First-principles data

With DFT (PBEsol), we obtain for neutral Al on the Au site (Al_Au) in delafossite AlAuO₂ (#166) (28-atom host supercell) a mean radial displacement of the defect's first coordination shell (positive outward) of -0.079 Å and a maximum host-atom displacement of 0.079 Å.
With DFT (PBE), we obtain for CHfMoN (#156) a N(E) within ~0.2 eV of EF of 0.369 states/eV per atom, a mean carrier speed at the Fermi energy of 3.499 10⁵ m/s, a Hill shear modulus of 166.8 GPa, a Young's modulus (Voigt–Reuss–Hill average) of 417.1 GPa, a stiffness matrix element C11 of 495.1 GPa and a stiffness matrix element C12 of 184.0 GPa.
With HSE06@PBE, we obtain for Al₄O₁₀SiSn (#38) a computed bandgap energy of 5.50 eV.
Calculations on AlBN₂ (112̄0) (#156) (thickness t = 5.7 Å) with PET-OMat-S (machine-learned potential) yield a surface energy σ of 0.54 J m⁻².
With DFT (PBEsol), we obtain for the neutral Sr vacancy (V_Sr) in Ga₂H₂Sr (#164) (40-atom supercell, elemental reference states) (remark: doubtful) a formation energy of 3.67 eV.
With PET-OMat-S (machine-learned potential), we obtain for ordered Ta₀.₅Nb₀.₅N (#25) a Hill shear modulus of 216.4 GPa, a Young's modulus (Voigt–Reuss–Hill average) of 532.6 GPa, a Poisson's ratio (Hill) of 0.231, a vL (polycrystal) of 7.377 km s⁻¹, a transverse wave speed cT in a polycrystalline solid of 4.365 km s⁻¹ and an elastic-constant Debye temperature TD of 646.6 K.
Calculations on the neutral O vacancy (V_O) in scheelite-type GeHfO₄ (24-atom host supercell) with DFT (PBE) yield a maximum host-atom displacement of 0.348 Å.
With rVV10, we obtain for an isolated sheet of PSi (#12) (1L) an energy of cleavage of 0.36 J m⁻².